Calculated properties

When a neutral Vac$_\text{Cl}$ center in triclinic MnCl$_{2}$Br$_{2}$ (P$\bar{1}$) (30-atom simulation cell) is calculated with rVV10, the net spin moment of the cell is 19 μB and the largest spin moment on one atom is 3.444 μB. We ran r2SCAN on a neutral Vac$_\text{Ge}$ center in hexagonal LaIrGe (P6$_{3}$/mmc) (24-atom simulation cell) and found that its density of states within about 0.4 eV of the Fermi level is 0.729 states/eV per atom. We ran HISS+SOC on a thin film exposing the (100) face of Ca$_{6}$GaAl (~13 Å thick ({110} of the parent tetragonal lattice), outermost Al replaced by Zn) and found that its calculated band gap is 0.00 eV. When the (110) surface of RhNiZn2 (Fm-3m) (4.1 Å film) is calculated with vdW-DF3-opt2, the density of states within about 0.2 eV of the Fermi level is 1.147 states/eV per atom. We ran optB88-vdW on a Se$_\text{I}$ center in orthorhombic Li$_{3}$BrI$_{2}$ (Imm2) (substitution level 1/18) and found that its calculated widest gap near the Fermi level is 3.823 eV and its calculated gap between filled and empty levels is 0.254 eV. When the (010) surface of Sr2ZnGeN (P21/m) (5.6 Å film) is calculated with r2SCAN, the mean distance to the nearest neighbour is 2.201 Å, the distance between the film's outermost nuclei is 3.750 Å and the shortest distance between two atoms is 1.818 Å. We ran PBEsol on the (100) surface of tetragonal TaCoNi (I4mm) (film 6.2 angstroms in thickness) and found that its mean distance to the nearest neighbour is 2.433 Å, its distance between the film's outermost nuclei is 4.506 Å and its shortest distance between two atoms is 2.359 Å. When Si substituting for Ge in Pd6Ge2As (P31m) (1 in 12) is calculated with r2SCAN, the density of states within about 0.4 eV of the Fermi level is 0.249 states/eV per atom.